* antipolar orthorhombic Pbca HfO2 with a bismuth cation fraction of 12.5% and a compensating oxygen-vacancy concentration of 3.12% of O sites, zero stress, one Hf28Bi4O62 special quasirandom structure (SQS): r2SCAN+rVV10 mean Bader charge of Bi 1.97 e, mean Bader charge of Hf 2.72 e, mean Bader charge of O -1.36 e
* Bi-doped polar orthorhombic ZrO2 (Pca2₁) with Bi on 18.8% of cation sites and charge-compensating vacancies on 4.69% of O sites, zero stress, one Zr26Bi6O61 special quasirandom structure (SQS): r2SCAN+rVV10 (remark: a more distorted form of the stress-free polar phase is lower) mean Bader charge of Bi 1.96 e, mean Bader charge of Zr 2.68 e, mean Bader charge of O -1.33 e